crystal  method  remark  E_ads at the most favorable site, referenced to the isolated atom, positive for binding [eV]  transition-state energy for penetration relative to the free atom [eV]  lowest-energy-site energy with respect to an adatom on the pristine monolayer [eV]  energy of the penetration transition state referenced to the adatom on the pristine sheet [eV]
single Ag atom on freestanding 1H-MoSe2 monolayer with two adjacent Se column vacancies (four Se atoms missing)  RPBE on r2SCAN+rVV10 geometries  the same calculation in r2SCAN+rVV10 missed its lab check  1.58  -0.37  -1.42  -0.20